DFT results

LAK on r2SCAN geometries run on amorphous indium gallium oxide with an atomic In:Ga ratio of 1:5, Ga atom (bonded to 4 O; 2.61 Å from the defect) at interstitial H (charge -1; as a hydroxyl; nearest metals In at 2.5 Å, Ga at 2.6 Å, Ga at 2.6 Å, In at 3.0 Å and Ga at 3.2 Å) (remark: such values missed their lab check; a learned potential made the glass; metals trap two of the electrons, and in HSE06 such forms are almost never as stable as charge +1) finished: ⁷¹Ga quadrupolar coupling constant C_Q = 25.1 MHz